DFT results

With r²SCAN, we obtain for Cu2 Ge3 Sr3 (space group Cmcm, No. 63) a near-Fermi-level density of states (DOS, window half-width ≈ 0.4 eV) of 0.477 states/eV per atom.
With r²SCAN+rVV10, we obtain for a substitutional Zn impurity at the Ge site in Fe2 Ge2 Yb1 (space group I4/mmm, No. 139) (1 of 10 replaced) a near-Fermi-level density of states (DOS, window half-width ≈ 0.4 eV) of 2.217 states/eV per atom, a spin polarization near the Fermi level of 11.81 %, a net spin magnetization integrated over the cell of 24.33 Bohr magnetons and a highest spin moment of any atom of 2.705 Bohr magnetons.
Calculations on a substitutional Zn impurity at the Nb site in WC-type NbN (space group P-6m2, No. 187) (x_Zn = 12.5%) with GGA-PBEsol yield a near-Fermi-level density of states (DOS, window half-width ≈ 0.4 eV) of 0.418 states/eV per atom.
With HSE06, we obtain for Ge substituting for Si in Hf4SiN2 (space group Cmcm) (1 in 4) a near-Fermi-level density of states (DOS, window half-width ≈ 0.4 eV) of 0.292 states/eV per atom.